First-principles data

Crystal & Space group & Case & Method & Result & lab value \\
\hline
RbEuI$_{3}$ & No. 63 & at T = 300 K & r²SCAN+rVV10 & lattice thermal conductivity 0.49 W m-1 K-1; isotopically pure lattice thermal conductivity 0.49 W m-1 K-1; lattice contribution to the thermal conductivity with 100 nm grains 0.44 W m-1 K-1; lattice thermal diffusivity 0.52 mm²/s; C$_{V}$ 0.94 MJ/(m³ K); anharmonic phonon linewidth as a percentage of phonon frequency (weighted by heat capacity) 5.6 & - \\
ZnBeSe$_{2}$ & No. 122 & at T = 300 K & r2SCAN & κ$_{ph}$ ∥ a 18 W m-1 K-1; κ$_{L}$,b 18 W m-1 K-1; κ$_{ph}$ ∥ c 18 W m-1 K-1 & - \\
Y4C7 & P21/c & at 600 K & r2SCAN & κ$_{ph}$ ∥ a 3.7 W m-1 K-1; κ$_{L}$,b 2.9 W m-1 K-1; κ$_{ph}$ ∥ c 2.8 W m-1 K-1 & - \\
NaLi$_{2}$AcBi$_{2}$ & No. 164 & at T = 300 K & r²SCAN+rVV10 & lattice thermal conductivity 4.2 W m-1 K-1; isotopically pure lattice thermal conductivity 4.2 W m-1 K-1; lattice contribution to the thermal conductivity with 100 nm grains 2.6 W m-1 K-1; lattice thermal diffusivity 2.9 mm²/s; C$_{V}$ 1.44 MJ/(m³ K); anharmonic phonon linewidth as a percentage of phonon frequency (weighted by heat capacity) 1.5 & - \\
NiCrO(PO4) & C2/c & at 300 K & r²SCAN+U & lattice thermal conductivity 13 W m-1 K-1; isotopically pure lattice thermal conductivity 13 W m-1 K-1; lattice contribution to the thermal conductivity with 100 nm grains 8.3 W m-1 K-1; lattice thermal diffusivity 5.2 mm²/s; C$_{V}$ 2.59 MJ/(m³ K); anharmonic phonon linewidth as a percentage of phonon frequency (weighted by heat capacity) 1.2 & - \\
Ga2Te3 & Cc & at 300 K & r²SCAN+rVV10 & κ$_{ph}$ ∥ a 3.5 W m-1 K-1; κ$_{L}$,b 2.6 W m-1 K-1; κ$_{ph}$ ∥ c 3.7 W m-1 K-1 & Ga2Te3 (sphalerite, F-43m): thermal conductivity 0.469 W/(m K) (300 K, lattice part), thermal conductivity 1.4 W/(m K) (approximate) \\
AgGa$_{5}$Se$_{8}$ & No. 5 & at T = 600 K & r2SCAN & lattice thermal conductivity 1.3 W m-1 K-1; isotopically pure lattice thermal conductivity 1.3 W m-1 K-1; lattice contribution to the thermal conductivity with 100 nm grains 0.91 W m-1 K-1; lattice thermal diffusivity 0.78 mm²/s; C$_{V}$ 1.64 MJ/(m³ K); anharmonic phonon linewidth as a percentage of phonon frequency (weighted by heat capacity) 3.3 & - \\
CsKSiSeS2 & C2/m & at 300 K & r²SCAN+rVV10 & lattice thermal conductivity 0.72 W m-1 K-1; isotopically pure lattice thermal conductivity 0.73 W m-1 K-1; lattice contribution to the thermal conductivity with 100 nm grains 0.63 W m-1 K-1; lattice thermal diffusivity 0.59 mm²/s; C$_{V}$ 1.23 MJ/(m³ K); anharmonic phonon linewidth as a percentage of phonon frequency (weighted by heat capacity) 5.3 & - \\
BaMgSi & No. 62 & at T = 300 K & r2SCAN & lattice thermal conductivity 2.4 W m-1 K-1; isotopically pure lattice thermal conductivity 2.4 W m-1 K-1; lattice contribution to the thermal conductivity with 100 nm grains 1.7 W m-1 K-1; lattice thermal diffusivity 1.7 mm²/s; C$_{V}$ 1.40 MJ/(m³ K); anharmonic phonon linewidth as a percentage of phonon frequency (weighted by heat capacity) 2.3 & - \\
CrVF$_{6}$ & No. 148 & at T = 300 K & r²SCAN+U & lattice thermal conductivity 13 W m-1 K-1; isotopically pure lattice thermal conductivity 13 W m-1 K-1; lattice contribution to the thermal conductivity with 100 nm grains 9.4 W m-1 K-1; lattice thermal diffusivity 4.7 mm²/s; C$_{V}$ 2.78 MJ/(m³ K); anharmonic phonon linewidth as a percentage of phonon frequency (weighted by heat capacity) 1.7 & - \\
InGa$_{2}$AlO$_{6}$ & No. 15 & at T = 600 K & r2SCAN & lattice thermal conductivity 6.1 W m-1 K-1; isotopically pure lattice thermal conductivity 6.1 W m-1 K-1; lattice contribution to the thermal conductivity with 100 nm grains 4.0 W m-1 K-1; lattice thermal diffusivity 1.8 mm²/s; C$_{V}$ 3.43 MJ/(m³ K); anharmonic phonon linewidth as a percentage of phonon frequency (weighted by heat capacity) 2.7 & - \\
La$_{2}$Ni$_{2}$O$_{5}$ & No. 15 & at T = 300 K & r²SCAN+U & lattice thermal conductivity 2.9 W m-1 K-1; isotopically pure lattice thermal conductivity 2.9 W m-1 K-1; lattice contribution to the thermal conductivity with 100 nm grains 2.3 W m-1 K-1; lattice thermal diffusivity 1.1 mm²/s; C$_{V}$ 2.67 MJ/(m³ K); anharmonic phonon linewidth as a percentage of phonon frequency (weighted by heat capacity) 3.8 & - \\
ordered BeTe$_{0.5}$S$_{0.5}$ & No. 122 & at T = 300 K & r2SCAN & lattice thermal conductivity 32 W m-1 K-1; isotopically pure lattice thermal conductivity 37 W m-1 K-1; lattice contribution to the thermal conductivity with 100 nm grains 10 W m-1 K-1; lattice thermal diffusivity 18 mm²/s; C$_{V}$ 1.80 MJ/(m³ K); anharmonic phonon linewidth as a percentage of phonon frequency (weighted by heat capacity) 0.42 & - \\
Ba$_{4}$InSbO$_{8}$ & No. 65 & at T = 600 K & r2SCAN & κ$_{ph}$ ∥ a 1.9 W m-1 K-1; κ$_{L}$,b 1.6 W m-1 K-1; κ$_{ph}$ ∥ c 1.9 W m-1 K-1 & - \\
grattarolaite (Fe$_{3}$O$_{3}$(PO$_{4}$)) & No. 160 & at T = 300 K & r²SCAN+U & lattice thermal conductivity 4.4 W m-1 K-1; isotopically pure lattice thermal conductivity 4.4 W m-1 K-1; lattice contribution to the thermal conductivity with 100 nm grains 3.4 W m-1 K-1; lattice thermal diffusivity 1.7 mm²/s; C$_{V}$ 2.50 MJ/(m³ K); anharmonic phonon linewidth as a percentage of phonon frequency (weighted by heat capacity) 2.7 & - \\
Ba2TeS & P63/mmc & at 300 K & r²SCAN+rVV10 & lattice thermal conductivity 2.6 W m-1 K-1; isotopically pure lattice thermal conductivity 2.7 W m-1 K-1; lattice contribution to the thermal conductivity with 100 nm grains 1.8 W m-1 K-1; lattice thermal diffusivity 2.5 mm²/s; C$_{V}$ 1.07 MJ/(m³ K); anharmonic phonon linewidth as a percentage of phonon frequency (weighted by heat capacity) 2.0 & - \\